DFT results

We ran ωB97M-V/SMD//B3LYP-D4 with no outer waters on [In(HO2)(H2O)5]²⁺ in aqueous solution (octahedral, singlet, ligand bound by 1 O, protonated at O; ligand, in any protonation state: peroxide) and found that its WBI between In and the ligand's donor O is 0.52, its smallest In–O(water) Wiberg bond index (WBI) is 0.30 and its greatest In–O_w Wiberg index among the water ligands is 0.31.